First-principles data

## P4bm Ba2TiSi2O8(100) on P6322 BaAl2O4(10-10)
r2SCAN+rVV10 with HSE06 band edges results
valence offset (film less substrate): -0.28 eV
conduction offset (film less substrate): -0.05 eV

## Cmcm BaZnOS(010) on R-3m KBiS2(10-14)
r2SCAN+rVV10 with HSE06 band edges results
valence offset (film less substrate): -0.54 eV

## film of F-43m AlSb(110) on I-42d CuInTe2(110), coincidence cell 2
HSE06 results
remark: this method missed its lab check
valence offset (film less substrate): -0.05 eV
conduction offset (film less substrate): 0.68 eV

## film of F-43m AlAs(110) on F-43m HoNiSb(110)
r2SCAN+rVV10 with HSE06 band edges results
remark: 4f levels left out
valence offset (film less substrate): -0.77 eV
conduction offset (film less substrate): 0.79 eV